formula & case & method & remark & result \\
\hline
bare TiN(100) & reaction RuO4 → RuO3* + O* at a full inhibitor layer of diethyl sulfide (bound by Et2S → C2H5S* + C2H5*; 2.2 per nm²), less one molecule per cell,, 1.78 nm² cell, gas at 10 Pa & transition-state theory on rev-vdW-DF2//r2SCAN+rVV10 & not checked against measurements; from a constrained structure, not a true saddle; no saddle was found; with estimated vibrations & log10 of the reaction probability per impingement at T = 250 °C 0.0 \\
W(110) (clean surface) & reaction Hf(NO3)4 → HfN4O12* (with its ring open) at a full inhibitor layer of aniline (bound by aniline → C6H6N* + ½ H2; 2.7 per nm²), less one molecule per cell,, surface cell area 1.48 nm², p = 10 Pa & transition-state theory on rev-vdW-DF2//r2SCAN+rVV10 & not checked against measurements; an upper limit; with estimated vibrations & log10 of the reaction probability per impingement at T = 250 °C 0.0 \\
hydroxylated monoclinic HfO₂(1̄11) slab with a terminal OH density of 2.3 nm⁻² and a bridging OH density of 2.3 nm⁻² & reaction [C4H9S]* + MoO2Cl2 → Cl* + [C4H9S]MoO2Cl at a full inhibitor layer of butanethiol (bound by BuSH + OH* → C4H9S* + H2O; 3.8 per nm²), surface cell area 1.31 nm², p = 10 Pa & transition-state theory on rev-vdW-DF2//r2SCAN+rVV10 & not checked against measurements; a higher saddle may lie on the way; no saddle was found; the products lie above the transition state; with estimated vibrations & log10 of the reaction probability per impingement at T = 400 °C -1.5 \\
amorphous SiO2 with 4.1 OH per nm² & reaction O-H* + NiCp2 → O-Ni(C5H5)* + CpH (NiCp2 = bis(cyclopentadienyl)nickel), 1.45 nm² cell, gas at 10 Pa & transition-state theory on optB88-vdW//r2SCAN+rVV10 & r2SCAN+rVV10 missed its lab check on sticking probabilities; one patch of a glass that a learned potential made; the reference surface relaxed to a lower form; the slab has a lower form & log10 of the reaction probability per impingement at T = 250 °C -3.7 \\
AlN(0001) surface terminated by NH₂ on three quarters of the top Al and by NH₃ on the remaining quarter & reaction Mo(PhEt)2 → Mo(PhEt)* + PhEt (Mo(PhEt)2 = bis(ethylbenzene)molybdenum), surface cell area 1.00 nm², p = 10 Pa & transition-state theory on HSE06-D3(BJ)//r2SCAN+rVV10 & r2SCAN+rVV10 missed its lab check on sticking probabilities; a higher saddle may lie on the way; a lower path may exist; a structure isn't fully relaxed; an unconfirmed saddle; from a constrained structure, not a true saddle; the polar slab has an unscreened field & log10 of the reaction probability per impingement at T = 250 °C -15.8 \\
bare Ru(0001) & reaction RuO4 → RuO3* + O* at a full inhibitor layer of 1-octanethiol (bound by OctSH → C8H17S* + ½ H2; 5.7 per nm²), 1.57 nm² cell, gas at 10 Pa & transition-state theory on rev-vdW-DF2//r2SCAN+rVV10 & not checked against measurements; from a constrained structure, not a true saddle; the inhibitors move aside, over an unknown barrier; the rate leaves out the wait in a deeper state, so may be far too fast; the top may be a constrained point on the way into the layer; with estimated vibrations & log10 of the reaction probability per impingement at T = 250 °C -8.1 \\
Cu(111) (clean surface) & reaction [C6H5FN]* + HfCl4 → Cl* + [C6H5FN]HfCl3 at a full inhibitor layer of FC6H4NH2 (bound by FC6H4NH2 → C6H5NF* + ½ H2; 5.4 per nm²), surface cell area 1.48 nm², p = 10 Pa & transition-state theory on optB88-vdW//r2SCAN+rVV10 & not checked against measurements; a surface atom is drawn up, over an unknown barrier; no saddle was found; the products lie above the transition state; with estimated vibrations & log10 of the reaction probability per impingement at T = 250 °C -15.9 \\
Mo(110) (clean surface) & reaction MoO2Cl2 → MoO2Cl* + Cl* at a full inhibitor layer of 1,3-diisopropylimidazol-2-ylidene (bound by IiPr → C9H15N2* + ½ H2; 2.0 per nm²), less one molecule per cell,, surface cell area 1.54 nm², p = 10 Pa & transition-state theory on r2SCAN+rVV10 & not checked against measurements; an upper limit; with estimated vibrations & log10 of the reaction probability per impingement at T = 400 °C 0.0 \\